First-principles data

cubic NiPd7Cu4Sn4 (space group P-43m) by MACE-MPA-0 (machine-learned potential) (remark: doubtful: the cell and its end members may not have kept one structure) => mixing enthalpy with respect to Fm-3m Ni2CuSn and Fm-3m Pd2CuSn 6.774 meV atom⁻¹
cubic NiPdCuSn (space group F-43m) by RPA@r2SCAN => mixing enthalpy with respect to Fm-3m Ni2CuSn and Fm-3m Pd2CuSn 29.62 meV atom⁻¹